Calculated properties

At the DFT-PBEsol level, NbW3Si8 (space group Cmmm) (uniaxially strained by +2% along [010]) shows a density of states within about 0.4 eV of the Fermi level of 0.243 states/eV per atom, an energy relative to the unstrained cell of 7.355 meV/atom and a uniaxial stress, positive in tension of 8.699 GPa.
At the AM05 level, CrNbS2O10 (space group P4) (remark: doubtful) shows a density of states within about 0.4 eV of the Fermi level of 0.283 states/eV per atom and a spin polarisation near the Fermi level of 49.51 %.
According to DFT (r2SCAN), WRe3O12 (space group Pmm2) (uniaxially strained by -0.8% along [100]) (remark: doubtful) has a density of states within about 0.4 eV of the Fermi level of 0.301 states/eV per atom.
According to DFT (r2SCAN), Cu3SSe2 (space group P4/nmm) has a density of states within about 0.4 eV of the Fermi level of 0.733 states/eV per atom.
According to PBE+D3(BJ), Sn2WMoS8 (space group Pmm2) (-3% uniaxial strain along [100]) has a density of states within about 0.4 eV of the Fermi level of 0.357 states/eV per atom, an energy relative to the unstrained cell of 8.024 meV/atom and a uniaxial stress, positive in tension of -3.798 GPa.
At the AM05 level, Ru2PtNiGe4 (space group Pm) (uniaxial ε_[100] = +2%, ε_⊥ = 0) shows a density of states within about 0.4 eV of the Fermi level of 0.448 states/eV per atom.
According to r²SCAN+rVV10, Sn6C5Ge (space group P3m1) (remark: doubtful) has a density of states within about 0.4 eV of the Fermi level of 0.171 states/eV per atom.
At the rev-vdW-DF2 level, ZrTi2MoSi8 (space group C222) shows a density of states within about 0.4 eV of the Fermi level of 0.350 states/eV per atom.
At the DFT (r2SCAN) level, Nb3WO8 (space group P2/m) shows a density of states within about 0.4 eV of the Fermi level of 0.414 states/eV per atom.
At the DFT (LDA) level, NbMoW2S4Se4 (space group P-6m2) shows a density of states within about 0.4 eV of the Fermi level of 0.220 states/eV per atom.
At the DFT-PBEsol level, Ta5Ti2Ru7 (space group P4/mmm) (-0.75% biaxial strain in the (001) plane) shows a density of states within about 0.4 eV of the Fermi level of 0.786 states/eV per atom, an energy relative to the unstrained cell of 1.868 meV/atom and a mean in-plane stress, positive in tension of -2.383 GPa.
Measurements on unstrained PtMn (P4/mmm) find an ordered moment of 4.3 μB (for Mn, atomically ordered). At the DFT-PBEsol level, L10 PtMn (uniaxially strained by +3% along [001]) (remark: doubtful: the run may have ended in a false, metastable or unconverged electronic or spin state) shows a density of states within about 0.4 eV of the Fermi level of 0.608 states/eV per atom, a largest spin moment on one atom of 3.438 μB, an energy relative to the unstrained cell of 7.276 meV/atom and a uniaxial stress, positive in tension of 5.996 GPa.
At the r²SCAN+rVV10 level, ordered Hf0.125Zr0.75Ti0.125N (space group P2/m) (uniaxially strained by +3% along [010]) shows a density of states within about 0.4 eV of the Fermi level of 0.338 states/eV per atom.
At the GFN1-xTB (tight binding) level, NbTi3O8 (space group C2/m) (ε_biax = +2.4% in the (100) plane) (remark: doubtful: the average over energy may be far from the value at the Fermi level itself, and can even change the other way) shows a density of states within about 0.4 eV of the Fermi level of 0.413 states/eV per atom.
According to rev-vdW-DF2, SbB2N3 (space group P63/mmc) has a density of states within about 0.4 eV of the Fermi level of 0.425 states/eV per atom.
At the r²SCAN+rVV10 level, TiIr3O8 (space group C2/m) (uniaxially strained by +3.6% along [010]) shows a density of states within about 0.4 eV of the Fermi level of 0.417 states/eV per atom.
According to DFT (LDA), Ba3Au2 (space group R-3) has a density of states within about 0.4 eV of the Fermi level of 0.840 states/eV per atom.
At the DFT-PBE level, HfNb3O8 (space group Cmmm) shows a density of states within about 0.4 eV of the Fermi level of 0.581 states/eV per atom.
According to PBE+D3, CuPb4Se4S4 (space group R3m) ((0001) in-plane biaxial strain of +2.4%, no out-of-plane cell relaxation) has a density of states within about 0.4 eV of the Fermi level of 0.518 states/eV per atom.
At the DFT (r2SCAN) level, Zr3VO8 (space group Pm-3m) shows a density of states within about 0.4 eV of the Fermi level of 0.220 states/eV per atom, a spin polarisation near the Fermi level of 97.08 % and a largest spin moment on one atom of 0.989 μB.
According to DFT (r2SCAN), Ba4ScSbTa2O12 (space group P4/mmm) has a density of states within about 0.4 eV of the Fermi level of 0.127 states/eV per atom.
According to DFT (r2SCAN), TlCd (space group P4/mmm) has a density of states within about 0.4 eV of the Fermi level of 0.406 states/eV per atom.
At the MS2 level, Hf8C3N3 (space group Cm) (50% unlike-species pairs, Cm ordering) shows a density of states within about 0.4 eV of the Fermi level of 0.433 states/eV per atom.
According to DFT-PBEsol, MnPO4 (space group Cmcm) ((001) in-plane biaxial strain of +2%, no out-of-plane cell relaxation) has a density of states within about 0.4 eV of the Fermi level of 0.142 states/eV per atom, a spin polarisation near the Fermi level of 99.91 % and a largest spin moment on one atom of 3.634 μB.